Computed values

F-covered Mo(110) at a coverage of 1.2 F atoms/nm², starting from the clean surface, reaction 1/2 F2(g) → F(surface), 0.84 nm² cell; rev-vdW-DF2//r2SCAN+rVV10 (remark: r2SCAN+rVV10 missed its lab check); mean reaction energy (from zero up to this coverage) -4.01 eV